HSE12 predicts that the (11-20) surface of TiPd4Al3 (space group R-3m) (8.7 Å film) has a DOS within ~0.2 eV of E_F of 0.302 states/eV per atom. LDA predicts that BaIr2As2 (space group #139) has a DOS within ~0.2 eV of E_F of 0.560 states/eV per atom. HSE06 gives a (100)-cut slab of Ir4Al (approximately 9 Å thick, {310} in cubic notation) a DOS within ~0.2 eV of E_F of 0.513 states/eV per atom. r²SCAN gives a (11-20)-cut slab of Mg3Pd (ca. 12 Å thick, outermost magnesium exchanged for lithium) (remark: doubtful) a DOS within ~0.2 eV of E_F of 0.404 states/eV per atom. r²SCAN gives a Sr4S3(10-11) slab (space group #166) (10.9 Å thick film) a DOS within ~0.2 eV of E_F of 0.300 states/eV per atom. optB88-vdW predicts that a FeIr2Rh(100) slab (space group #119) (5.6 Å thick film) has a DOS within ~0.2 eV of E_F of 1.517 states/eV per atom, a DOS spin polarization near E_F of -9.06 % and a largest local magnetic moment (spin contribution) of 3.049 μ_B. HSE06 gives a (110)-cut slab of MgZr2Pt (thickness: approx. 12 Å) a DOS within ~0.2 eV of E_F of 0.494 states/eV per atom. PBEsol predicts that CaO4 (space group #10) has a DOS within ~0.2 eV of E_F of 0.881 states/eV per atom, a modulus of rigidity (Hill average) of 21.25 GPa, a polycrystalline Young's modulus (Hill) of 55.05 GPa, a Hill-averaged Poisson ratio of 0.296, a longitudinal sound velocity v_l (polycrystalline) of 5.168 km/s and an isotropic aggregate V_S of 2.784 km/s. PBEsol gives a CrPd4(001) slab (space group #87) (5.8 Å thick film) (remark: not the ground state) a DOS within ~0.2 eV of E_F of 1.326 states/eV per atom, a DOS spin polarization near E_F of 61.78 % and a largest local magnetic moment (spin contribution) of 3.241 μ_B. LDA predicts that a Zr2Ti4MoN7(100) slab (space group #12) (9.6 Å thick film) has a DOS within ~0.2 eV of E_F of 0.499 states/eV per atom. rev-vdW-DF2 gives the (11-20) surface of Hf4C2AsTe (space group P-6m2) (5.1 Å film) a DOS within ~0.2 eV of E_F of 0.628 states/eV per atom. r²SCAN gives the (110) surface of MgCe (space group Pm-3m) (8.0 Å film) (remark: doubtful: the cell isn't fully relaxed) a DOS within ~0.2 eV of E_F of 1.432 states/eV per atom, a DOS spin polarization near E_F of 30.55 % and a largest local magnetic moment (spin contribution) of 1.257 μ_B. r²SCAN gives Ag5In2Sn2 (space group P-1) a DOS within ~0.2 eV of E_F of 0.256 states/eV per atom. r2SCAN-L gives Mg3Y3CuZn2 (space group #189) a DOS within ~0.2 eV of E_F of 0.826 states/eV per atom. LDA gives the (100) surface of IrO2 (space group P42/mnm) (6.7 Å film) a DOS within ~0.2 eV of E_F of 0.767 states/eV per atom. r²SCAN gives a Cu6Zn5Al(010) slab (space group #65) (12.6 Å thick film) a DOS within ~0.2 eV of E_F of 0.283 states/eV per atom.